| crystal | space group | case | theory | remark | result |
|---|---|---|---|---|---|
| Ga4SnSb2Se | I-42m, #121 | selenium-on-antimony antisite defect, in the growth limit that most favours this defect | r2SCAN+rVV10 with HSE06 band edges | - | formation energy at the VBM for charge state +1 0.17 eV; formation energy at the VBM for charge state 0 0.83 eV; formation energy at the VBM for charge state -1 2.12 eV |
| NbCoIrZn(100) slab | F-43m, #216 | outermost layer half a plane of CoIr, subsurface NbZn | r²SCAN | - | displacement of surface cobalt atoms away from the middle of the slab -0.27 Å; displacement of surface iridium atoms away from the middle of the slab -0.23 Å |
| BaMg5As4 | P-3m1 | Cr on Mg's site, site 2d at 1/3 2/3 0.21, in the growth that favours it most | r2SCAN with HSE06 band edges | - | formation energy at the VBM for charge state +2 0.20 eV; formation energy at the VBM for charge state +1 0.40 eV; formation energy at the VBM for charge state 0 0.86 eV; formation energy at the VBM for charge state -1 1.71 eV |
| SrS3 | P-42_1m, #113 | strontium vacancy, in the growth limit that most favours this defect | r2SCAN with HSE06 band edges | further charges may be stable | formation energy at the VBM for charge state 0 1.95 eV; formation energy at the VBM for charge state -2 3.02 eV |